Computed values

At the HSE12 level, the (110) face of YK$_2$O$_6$I in Fm$\bar{3}$m, cubic (t$_{film}$ = 11.6 Å) shows a computed lowest direct bandgap of 3.975 eV. At the mBEEF level, the (110) face of SrBa$_2$SeO$_6$ in Fm$\bar{3}$m, cubic (t$_{film}$ = 11.8 Å) shows a computed lowest direct bandgap of 2.198 eV. According to evGW0@r²SCAN, the (111) face of Mg$_8$SiSn$_3$ in Pm$\bar{3}$m, cubic (t$_{film}$ = 3.8 Å) has a computed lowest direct bandgap of 1.298 eV. At the r²SCAN+D3(BJ) level, PdK$_2$F$_3$Br in Amm2, orthorhombic shows a computed lowest direct bandgap of 1.287 eV.